Calculated properties

1. Hf2C in P-3m1: PBEsol bulk modulus 142 GPa
2. TiNbN in P4/nmm, on the lattice of ZrNbN: PET-OMat-S (machine-learned potential) bulk modulus 123 GPa
3. NaAg2LaP2 in P-3m1: PET-OMAD-S (machine-learned potential) bulk modulus 48 GPa
4. CaTaNbIr3 in I4/mmm: PET-OMat-S (machine-learned potential) bulk modulus 140 GPa